Simulation summary

According to DFT (PBEsol), Fe substituting for Zn (next to 3 S and 1 Se) in Zn2SeS (P3m1) (1 in 16) (remark: doubtful) has a theoretical maximum bandgap in the neighbourhood of the Fermi energy of 0.534 eV.

According to DFT (PBEsol), lead at the aluminum position in Al1 In1 O3 (R32) (1 in 8) has a theoretical maximum bandgap in the neighbourhood of the Fermi energy of 0.949 eV and a theoretical occupied-unoccupied gap of 0.000 eV.

At the HSE03 level, Mg3 O5 Zn2 (I4/mmm) shows a theoretical maximum bandgap in the neighbourhood of the Fermi energy of 3.760 eV and a theoretical occupied-unoccupied gap of 3.760 eV.

At the r²SCAN+D4 level, a neutral vacancy on the aluminum sublattice in cubic AlN (F-43m) (54-atom cell) shows a theoretical maximum bandgap in the neighbourhood of the Fermi energy of 2.149 eV and a theoretical occupied-unoccupied gap of 0.318 eV. Measurements on undoped AlN (zincblende, F-43m) find a band gap of 5.34 eV.

According to revTPSS, silicon at the gallium position in Al1 Ga1 N2 (Pmc2_1) (1 in 8) has a theoretical maximum bandgap in the neighbourhood of the Fermi energy of 2.927 eV and a theoretical occupied-unoccupied gap of 0.000 eV.

According to HSE06 hybrid DFT, bismuth at the tellurium position (site 1 of 4) in Mo3 Se4 Te4 W1 (P3m1) (1 in 12) has a theoretical maximum bandgap in the neighbourhood of the Fermi energy of 0.428 eV and a theoretical occupied-unoccupied gap of 0.000 eV.

According to HSE06@PBE, C1 O4 Si1 (I4_1md) has a theoretical maximum bandgap in the neighbourhood of the Fermi energy of 7.098 eV and a theoretical occupied-unoccupied gap of 7.098 eV.

According to DFT (PBEsol), a neutral vacancy on the fluorine sublattice (6-fold site) in Bi1 Cs2 F6 Na1 (P4/mmm) (30-atom cell) (remark: doubtful) has a theoretical maximum bandgap in the neighbourhood of the Fermi energy of 3.474 eV.